According to Boltzmann equation in r2SCAN+U, CrNb(P2O7)2 [P1] (temperature: 600) (remark: without scattering by spins) has an average κ_lat (r2SCAN+U, 600 K) of 2.15 W/m-K, a minimum over directions of the lattice thermal conductivity κl at 600 K from Boltzmann transport using r2SCAN with a Hubbard U correction of 1.79 W/m-K and a lattice thermal conductivity anisotropy κ_max/κ_min at 600 K (r2SCAN+U, BTE) of 1.55.